{"compound": "AgCu3O2", "space_group": "Cmce", "system": "-2% biaxial strain in the (001) plane", "method": "r²SCAN", "cell volume per atom [Å³/atom]": 14.1}
{"compound": "ordered Zr2In0.5Al0.5N", "space_group": "No. 187", "system": "+2% biaxial strain in (0001), no Poisson relaxation", "method": "PET-OMAD-S (machine-learned potential)", "strain energy E_s [meV atom⁻¹]": 12.20, "average in-plane stress (σ_xx + σ_yy)/2 (tensile > 0) [GPa]": 5.650}
{"compound": "Ca2MgPdZn", "space_group": "No. 44", "method": "PET-OMat-S (machine-learned potential)", "cell volume per atom [Å³/atom]": 24.3}
{"compound": "ordered Na0.25Li0.75H", "space_group": "No. 47", "system": "biaxial ε_∥ = +1.5%, (100) plane", "method": "HSE06@PBE", "calculated direct band gap [eV]": 4.495}